Computed values

NaSrCrO<sub>4</sub> (P2<sub>1</sub>/m)
functional: r2SCAN+U
Curie Weiss temperature: 4.4 K

Cu<sub>15</sub>Ge<sub>4</sub> (I-43d)
functional: r2SCAN meta-GGA
volume: 12.3 Å³ per atom

Co<sub>3</sub>Ni<sub>3</sub>Ir (P6<sub>3</sub>/m)
functional: r2SCAN meta-GGA
magnetisation: 1.29 T
spin polarisation at Fermi level: -72 %

CaRhPt2B (P4/mmm)
functional: r2SCAN meta-GGA
plasma frequency: 2.18 eV
rms Fermi velocity: 5.72 ×10⁵ m/s
resistivity times mean free path: 73.0 ×10⁻¹⁶ Ω m²
lowest plasma frequency: 1.82 eV
highest plasma frequency: 2.77 eV
resistivity times mean free path along best axis: 46.9 ×10⁻¹⁶ Ω m²